Calculated properties

formula  system  method  remark  result
layered hexagonal (held flat) AlN with Be on 4.17% of the cation sites and Ge on 4.17% of the cation sites  stress-free, one quasi-random Al44Be2Ge2N48 cell  PBEsol  the same calculation in HSE06 missed its lab check  calculated VBM–CBM gap (counting any defect levels) 2.7 eV
(Sc, P) co-doped monoclinic Hf0.5Zr0.5O2 (P21/c) with 9.38% Sc and 9.38% P on the cation sites  fully relaxed Hf13Zr13Sc3P3O64 supercell, one special quasi-random structure  HSE06  not checked against measurements  calculated VBM–CBM gap (counting any defect levels) 5.2 eV
(Sr, Ta) co-doped monoclinic HfO2 (P21/c) with 6.25% Sr and 12.5% Ta on the cation sites  fully relaxed Hf26Ta4Sr2O64 supercell, one special quasi-random structure  HSE06  not checked against measurements  calculated VBM–CBM gap (counting any defect levels) 5.2 eV
Ca-substituted polar orthorhombic Hf0.5Zr0.5O2 with Ca on 6.25% of cation sites and 3.12% of the O sites vacant to compensate it  (001) growth plane, -2% biaxial strain, disorder represented by a single quasi-random Hf15Zr15Ca2O62 supercell  HSE06 on r2SCAN+rVV10 geometries  not checked against measurements  calculated VBM–CBM gap (counting any defect levels) 5.2 eV
polar orthorhombic (Pca21) HfO2 with Y on 6.25% of the cation sites and compensating vacancies on 1.56% of the O sites  clamped to the polar phase's (001) plane at -1% biaxial strain, in its own lowest orientation, one quasi-random Hf30Y2O63 cell  r²SCAN  not checked against measurements  calculated VBM–CBM gap (counting any defect levels) 3.9 eV
sodium and gallium co-doped zinc blende ZnO, 8.33 at.% Na and 8.33 at.% Ga on the cation sublattice  fully relaxed Zn40Na4Ga4O48 supercell, one special quasi-random structure  PBEsol  the same calculation in HSE06 missed its lab check  calculated VBM–CBM gap (counting any defect levels) 0.5 eV
2L CdCl2 with parallel AbC BcA stacking  stacking notation starts at the bottom, capitals mark anions  HSE06 on r2SCAN+rVV10 geometries  not checked against measurements  calculated VBM–CBM gap 5.2 eV
HfSSe (S-Hf-Se from the bottom) on SnS2 bilayer with the SnS2 layer on AbC and the HfSSe layer on BcA sites  stacking sequence read from the bottom up, capital letters denote anions, lattice-matched by strain  r2SCAN+rVV10  not checked against measurements  calculated VBM–CBM gap 0.8 eV
m-HfO2 (P21/c) with 3.12% N and 3.12% H on the anion sublattice  fully relaxed Hf32O60N2H2 supercell  PBEsol  not checked against measurements  calculated VBM–CBM gap (counting any defect levels) 3.8 eV
Nd-substituted polar orthorhombic ZrO2 with Nd on 6.25% of cation sites and 1.56% of the O sites vacant to compensate it  (001) film, 0% biaxial strain, one Zr30Nd2O63 SQS, lowest-barrier unconstrained switching path found, 32 f.u.  HSE06 on r2SCAN+rVV10 geometries  4f levels left out  calculated VBM–CBM gap (at the transition state) 5.0 eV
zinc and hafnium co-doped AlN, hexagonal BN-like polymorph with planarity enforced, 16.7% and 16.7% of cation sites respectively  Al32Zn8Hf8N48 SQS supercell, one configuration, coherent with wurtzite (0001) at +1% biaxial strain  HSE06 on r2SCAN+rVV10 geometries  this method missed its lab check  calculated VBM–CBM gap (counting any defect levels) 2.0 eV
Ho-substituted polar orthorhombic Hf0.5Zr0.5O2 with Ho on 18.8% of cation sites and 4.69% of the O sites vacant to compensate it  fully relaxed Hf13Zr13Ho6O61 supercell, one special quasi-random structure  PBEsol  not checked against measurements; the polar phase is strongly distorted; a more distorted form of the stress-free polar phase is lower; 4f levels left out  calculated VBM–CBM gap (counting any defect levels) 3.7 eV
bilayer heterojunction with a SnSe2 top layer and a polar CuBiP2Se6 bottom layer  √3×√3 overlayer rotated by 30° on a 1×1 polar layer strained to match it, the polar layer's out-of-plane polarization pointing away from SnSe2, which sits on the face lacking Cu  HSE06 on r2SCAN+rVV10 geometries  not checked against measurements  calculated VBM–CBM gap 1.4 eV
rock salt ZnO with Na on 4.17% of the cation sites and Ga on 4.17% of the cation sites  stress-free, one quasi-random Zn44Na2Ga2O48 cell  r²SCAN  the same calculation in HSE06 missed its lab check  calculated VBM–CBM gap (counting any defect levels) 1.5 eV
Hf0.75Zr0.25O2 (Pca2₁) doped with Ti at 3.12% of the cation sublattice  σ = 0, Hf23Zr8TiO64 SQS (one configuration), lowest path found for P reversal of 32 f.u., no constraint on the path  HSE06 on r2SCAN+rVV10 geometries  -  calculated VBM–CBM gap (at the transition state) 4.8 eV
tetragonal (P42/nmc) Hf0.75Zr0.25O2 with Mg on 3.12% of the cation sites and compensating vacancies on 1.56% of the O sites  stress-free, one quasi-random Hf23Zr8MgO63 cell  HSE06 on r2SCAN+rVV10 geometries  not checked against measurements  calculated VBM–CBM gap (counting any defect levels) 5.9 eV
polar orthorhombic (Pca21) HfO2 with Sc on 9.38% of the cation sites and V on 9.38% of the cation sites  stress-free, one quasi-random Hf26Sc3V3O64 cell  HSE06 on r2SCAN+rVV10 geometries  not checked against measurements  calculated VBM–CBM gap (counting any defect levels) 3.0 eV
monoclinic (P21/c) ZrO2 with C on 3.12% of the anion sites and compensating vacancies on 3.12% of the O sites  stress-free, Zr32C2O60 cell  HSE06  not checked against measurements  calculated VBM–CBM gap (counting any defect levels) 3.5 eV